First-principles data

one HF molecule on free-standing graphene with a trivacancy was studied in rev-vdW-DF2 on r²SCAN+rVV10 geometries (remark: r2SCAN+rVV10 missed its lab check on the few such cases measured; bonds of the sheet break open; one such state, which may not be the lowest), where its energy of the dissociatively chemisorbed state relative to the isolated molecule and sheet equals -1.77 eV.
one HF molecule on free-standing monolayer 1H-MoS2 with a hole of one ring (three Mo and three S columns) was studied in r²SCAN+rVV10 (remark: r2SCAN+rVV10 missed its lab check on the few such cases measured; the empty sheet may be in a higher spin state; one such state, which may not be the lowest), where its energy of the dissociatively chemisorbed state relative to the isolated molecule and sheet equals -2.29 eV.
one Ar atom on free-standing monolayer 1H-WS2 with a vacancy of one W and three of its S neighbours (cut from the upper face) was studied in RPBE-D3(0) on r²SCAN+rVV10 geometries (remark: r2SCAN+rVV10 missed its lab check on the few such cases measured; the defect has reconstructed, with an atom moved to another site; partly strain, at r2SCAN+rVV10's lattice constant), where its transition-state energy E_TS for crossing the membrane, relative to the free gas equals 4.17 eV, its upper-side well-to-transition-state barrier for passage through the sheet equals 4.32 eV and its barrier from the energy minimum inside the pore to the highest point along the translocation pathway equals 4.32 eV.
one NH3 molecule on an unsupported monolayer of h-BN perforated by an 16-atom pore with the four-ring pyrene geometry and 10 singly H-capped rim atoms (two-sided asymmetry of the relaxed defect, with one side defined as upper) was studied in HSE06-D3(BJ) on r²SCAN+rVV10 geometries (remark: r2SCAN+rVV10 missed its lab check on the few such cases measured; partly strain, at r2SCAN+rVV10's lattice constant; only a gas that has settled in a well meets a barrier), where its transition-state energy E_TS for crossing the membrane, relative to the free gas equals -0.28 eV.
an isolated Ne atom on unsupported monolayer MoSe2 (1H phase) with one upper-surface Se vacancy was studied in RPBE-D3(0) on r²SCAN+rVV10 geometries (remark: r2SCAN+rVV10 missed its lab check on the few such cases measured; new bonds form within the sheet), where its energy at the in-pore minimum relative to the free gas equals 2.56 eV.
one N2 molecule on suspended, defect-free monolayer InSe was studied in r²SCAN+rVV10 (remark: r2SCAN+rVV10 missed its lab check on the few such cases measured; bonds of the sheet break open), where its transition-state energy E_TS for crossing the membrane, relative to the free gas equals 3.47 eV, its diffusion barrier through the sheet, starting from the physisorption site equals 3.55 eV and its barrier from the energy minimum inside the pore to the highest point along the translocation pathway equals 1.11 eV.